Computed values

When the Al vacancy in θ-Al2O3 (charge 0, spin 3/2, on the Al site with 4 O at a mean 1.77 Å, about C2 symmetry, nucleus: Al with 4 O at 1.75 to 1.79 Å, 3.4 Å from the atom with the most spin, mean of 2 alike) is calculated with HSE06 (remark: the ground state is unsure; the isotropic part lacks core polarization), the isotropic ²⁷Al HFCC is -5.24 MHz and the axial hyperfine coupling constant b of ²⁷Al with A∥ = a + 2b is -0.23 MHz.
When Si replacing Al in AlN (charge 0, spin 1/2, about Cs symmetry, nucleus: Al with 4 N at 1.88 to 1.91 Å, 5.22 Å from the atom with the most spin, mean of 2 alike) is calculated with PBEsol on HSE06 geometries (remark: this charge is never the stable one; the isotropic part lacks core polarization), the isotropic ²⁷Al HFCC is 38.5 MHz and the axial hyperfine coupling constant b of ²⁷Al with A∥ = a + 2b is 0.73 MHz.